Calculated properties

| formula | case | method | remark | adsorption energy of the reactant in the initial state, negative when bound [eV] | reaction energy with the separated reactants as the zero of energy [eV] |
|---|---|---|---|---|---|
| bare amorphous HfO2 | ligand transfer O* + CCl4 → O-CCl3* + Cl*, which hands Cl to a top Hf atom (originally bonded to 5 O), 1.19 nm² cell | r2SCAN+rVV10 | not checked against measurements; one patch of a glass that a learned potential made | -0.91 | -2.09 |